{"formula": "Ba3Fe2CuO8", "sg": "Pmmm", "case": "on the lattice of Sr3Fe2CuO8", "xc": "r²SCAN", "N(E) within ~0.4 eV of E_F [states/eV per atom]": 0.168, "spin polarization near the Fermi level [%]": 3.69, "maximum local spin moment [Bohr magnetons]": 3.373}
{"formula": "In₃AsSb₂", "sg": "P-3m1", "case": "P3m1 chemical order, 33% hetero-pairs", "xc": "HSE06", "remark": "doubtful: a label or description may not fit the structure that was computed", "N(E) within ~0.4 eV of E_F [states/eV per atom]": 0.432}
{"formula": "Zr4C2NO", "sg": "P-1", "xc": "r²SCAN", "N(E) within ~0.4 eV of E_F [states/eV per atom]": 0.264, "ΔE relative to the Cmmm configuration [meV atom⁻¹]": -11.58}
{"formula": "Pt4NiGa", "sg": "Cmmm", "case": "spins alternating (001) planes", "xc": "r²SCAN", "N(E) within ~0.4 eV of E_F [states/eV per atom]": 0.686, "maximum local spin moment [Bohr magnetons]": 0.798}
{"formula": "Ti5Al4", "sg": "P63/mcm", "xc": "HSEsol", "N(E) within ~0.4 eV of E_F [states/eV per atom]": 0.506}
{"formula": "Hf₃TaS₂Te₅Se", "sg": "Pm", "case": "+3% (010) biaxial strain, out-of-plane dimension fixed", "xc": "r²SCAN", "N(E) within ~0.4 eV of E_F [states/eV per atom]": 0.383}
{"formula": "Pb₂CdSnS₄", "sg": "I4/mmm", "xc": "EV93", "N(E) within ~0.4 eV of E_F [states/eV per atom]": 0.047}
{"formula": "Pt₂NiAgCo₈", "sg": "P2/m", "xc": "LDA", "N(E) within ~0.4 eV of E_F [states/eV per atom]": 1.202, "spin polarization near the Fermi level [%]": -55.05, "maximum local spin moment [Bohr magnetons]": 1.634}
{"formula": "CrRh2S4", "sg": "Fd-3m", "xc": "PBEsol", "remark": "doubtful: the average over energy may be far from the value at the Fermi level itself, and can even change the other way", "N(E) within ~0.4 eV of E_F [states/eV per atom]": 0.616}
{"formula": "TaTiPtAl₃", "sg": "P-3m1", "case": "P-3m1 chemical order, 62% hetero-pairs", "xc": "vdW-DF3-opt1", "N(E) within ~0.4 eV of E_F [states/eV per atom]": 0.683}
{"formula": "Hf₁₀Ga₆N", "sg": "P-31m", "xc": "r²SCAN", "N(E) within ~0.4 eV of E_F [states/eV per atom]": 0.606}
{"formula": "InAl₂NAs₂", "sg": "P3m1", "xc": "PBEsol", "N(E) within ~0.4 eV of E_F [states/eV per atom]": 0.163}